DFT results

According to HSE06 hybrid DFT, N on O's site near the interface of SiO2 on the polar faces of Al0.25Ga0.75N (1.2 Å into the amorphous SiO2 from interface 2, the N face, (000-1), of Al0.25Ga0.75N against SiO2, at a site bonded to 2 Si) (remark: one site in one model; one charge is only metastable; includes a wider rearrangement of the stack; not converged with the cell's size; this method missed its lab check) has a transition level above valence band of Al0.25Ga0.75N (+3/+2) of -0.57 eV, a transition level below conduction band of Al0.25Ga0.75N (+3/+2) of 4.29 eV, a transition level above valence band of amorphous SiO2 (+3/+2) of 0.29 eV and a transition level below conduction band of amorphous SiO2 (+3/+2) of 7.18 eV.